{"formula": "tetragonal Pb₄SnSeTe₄", "sg": "I4mm", "xc": "r²SCAN", "average volume per atom [Å^3/atom]": 34}
{"formula": "orthorhombic NbRuAu", "sg": "Cmcm", "case": "(100) facet, d_slab = 6.1 Å", "xc": "r²SCAN", "electron work function [eV]": 4.2}